[r2SCAN] orthorhombic Tm4SiC2 [Cmcm, orthorhombic] (remark: 4f moments left out): magnetization M = 0.06 μB/atom
[r²SCAN+rVV10] Mg(OH)2 [Cmc21]: E_form = -1.87 eV per atom [lab value: Mg(OH)2 (trigonal, P-3m1): formation enthalpy = -924.7 kJ/mol (298 K)]
[PBE] orthorhombic MnReZr [Imma, orthorhombic]: atomic volume = 16.2 A^3/atom
[r²SCAN+rVV10] multilayer Ti2CO2 MXene: magnetization M = 0.00 μB/atom